Computed values

r²SCAN run on cubic SrScAl4 (F-43m, No. 216) finished: density of states at the Fermi energy = 0.51 per eV per atom
r²SCAN run on orthorhombic ZrV2P (Cmcm, No. 63) finished: density of states at the Fermi energy = 0.46 per eV per atom
r²SCAN run on ScCo5Zn7 (Imm2) finished: density of states at the Fermi energy = 0.37 per eV per atom
r²SCAN+rVV10 run on orthorhombic Ba2AuP3 (Fmmm, No. 69) finished: density of states at the Fermi energy = 0.33 per eV per atom
r²SCAN run on monoclinic Sc3Zn4In2 (C2/m, No. 12) finished: density of states at the Fermi energy = 0.55 per eV per atom
r²SCAN run on cubic Bi12SbO20 (I23, No. 197) finished: density of states at the Fermi energy = 0.25 per eV per atom
r²SCAN run on tetragonal RhPtCu6 (P4/mmm, No. 123) finished: density of states at the Fermi energy = 0.66 per eV per atom
r²SCAN run on triclinic Rh7PtGa4 (P-1, No. 2) finished: density of states at the Fermi energy = 0.70 per eV per atom
r²SCAN run on tetragonal Mg2CoRh9 (P4/mmm, No. 123) finished: density of states at the Fermi energy = 0.91 per eV per atom
r²SCAN run on tetragonal Ba2PdPt3Ga4 (P-4m2, No. 115) finished: density of states at the Fermi energy = 0.52 per eV per atom
r²SCAN run on orthorhombic Pd6BiSb (Pmma, No. 51) finished: density of states at the Fermi energy = 0.51 per eV per atom
r²SCAN run on monoclinic Au3Sn2Si (C2/c, No. 15) finished: density of states at the Fermi energy = 0.36 per eV per atom
r²SCAN run on orthorhombic Sc2NbRu3 (Cmmm, No. 65) finished: density of states at the Fermi energy = 0.29 per eV per atom
r²SCAN run on V2CrPd8 (C2/m) finished: density of states at the Fermi energy = 0.67 per eV per atom
r²SCAN run on orthorhombic Mg5Pd6Bi (Cmmm, No. 65) finished: density of states at the Fermi energy = 0.35 per eV per atom
r²SCAN run on monoclinic Fe5Co2 (C2/m, No. 12) finished: density of states at the Fermi energy = 0.39 per eV per atom
r²SCAN run on tetragonal YIr2Si (I41/amd, No. 141) finished: density of states at the Fermi energy = 0.33 per eV per atom
r²SCAN run on orthorhombic La2Ni3Zn (Fmmm, No. 69) finished: density of states at the Fermi energy = 0.95 per eV per atom
r²SCAN run on Ba3Ga8 (Immm) finished: density of states at the Fermi energy = 0.37 per eV per atom
r²SCAN run on tetragonal VMnFe2 (P4/mmm, No. 123) finished: density of states at the Fermi energy = 0.71 per eV per atom
r²SCAN run on hexagonal Y8IrIn3 (P63mc, No. 186) finished: density of states at the Fermi energy = 0.090 per eV per atom
r²SCAN run on Y6Al7 (R-3m) finished: density of states at the Fermi energy = 0.61 per eV per atom
r²SCAN run on hexagonal IrZnIn2 (P63/mmc, No. 194) finished: density of states at the Fermi energy = 0.21 per eV per atom
r²SCAN run on tetragonal Y5MgAl4 (P4/mmm, No. 123) finished: density of states at the Fermi energy = 0.44 per eV per atom
r²SCAN run on tetragonal Zr5B2Te (I4/mcm, No. 140) finished: density of states at the Fermi energy = 0.77 per eV per atom
r²SCAN run on Fe4CuAl5 (P4/mmm) finished: density of states at the Fermi energy = 0.37 per eV per atom
r²SCAN run on orthorhombic MoFe2B (Cmcm, No. 63) finished: density of states at the Fermi energy = 0.50 per eV per atom
r²SCAN run on MnFeAl12 (Amm2) finished: density of states at the Fermi energy = 0.24 per eV per atom
r²SCAN run on hexagonal CaZrB4 (P6/mmm, No. 191) finished: density of states at the Fermi energy = 0.28 per eV per atom
r²SCAN run on tetragonal Y2Ni2Sn (P4/mbm, No. 127) finished: density of states at the Fermi energy = 0.52 per eV per atom
r²SCAN run on orthorhombic Ba2AuGe (Cmcm, No. 63) finished: density of states at the Fermi energy = 0.56 per eV per atom
r²SCAN+rVV10 run on tetragonal AmScSb (P4/nmm, No. 129) finished: density of states at the Fermi energy = 0.51 per eV per atom